Calculated properties

## Nb2ZnAl5 intermetallic (P4/mmm), (001)-oriented surface
r2SCAN results
surface energy: 2.06 J/m2

## LaRu2IrB2 (lanthanum ruthenium iridium boride) (Cmmm)
Meep, on r2SCAN results
wire-grid extinction ratio at 365 nm: 39.4 dB
wire-grid transmittance at 365 nm: 63 %